Calculations on the band of the symmetric N-H stretch of weakly hydrogen-bonded NH2 bonded to Si (one mode per cell) at the reacting site after the step N-H* + MoO2Cl2 → N-MoO2Cl* + HCl on Si(100)-(2×1) surface made up of H–Si–Si–NH2 dimers with all NH2 groups on one side of the row (1.2 nm² cell) with DFT (PBEsol) (remark: not checked against measurements; the product may have lower forms) yield an infrared intensity (per cell, field normal to the surface) of 13 km/mol.